| crystal | space group | theory | remark | net moment [μB/atom] |
|---|---|---|---|---|
| Tl2CaTe2 | R-3m | r2SCANh | - | 0.00 |
| PdGeO4 | P2/m | r2SCAN | - | 0.00 |
| SrBiGaTiO6 | Pm | r2SCAN | - | 0.00 |
| MnTi2O5 | Cc | r2SCAN+U | - | 0.00 |
| orthorhombic vanadium dioxyfluoride | Cmm2, orthorhombic | r2SCAN+U | - | 0.00 |
| ScZrAsTe | R3m | r2SCAN+rVV10 | - | 0.00 |
| LaOSe | P-3m1 | r2SCAN+rVV10 | - | 0.00 |
| orthorhombic lead copper chromium sulfide PbCuCrS3 | Pnma, orthorhombic | r2SCAN+rVV10 | the magnetic order is undecided | 0.50 |